DFT results

Fe2Au3Ni3 intermetallic [Pmmm]
functional: PBEsol
magnetic moment: 1.0 μB per atom